Calculated properties

compound & space group & case & theory & aluminum-27 nuclear quadrupole coupling eQV_zz/h [MHz] & ∫(ρ↑ − ρ↓) dV over the atom's Voronoi cell [electrons] \\
\hline
wurtzite AlN & P63mc & Fe on Al's site, charge 0, spin 5/2, about C3v symmetry, nucleus: Al with 4 N at 1.88 to 1.90 Å, 3.12 Å from the atom with the most spin, mean of 9 alike & DD-PBE0 on HSE06 geometries & 1.76 & 0.010 \\
alpha-alumina & R$\bar{3}$c, no. 167 & point defect $\mathrm{Rh_{i}}$, charge 0, spin 1/2, about C1 symmetry, nucleus: Al with 6 O at 1.85 to 1.97 Å, 3.99 Å from the atom with the most spin & r²SCAN on HSE06 geometries & 1.71 & 0.005 \\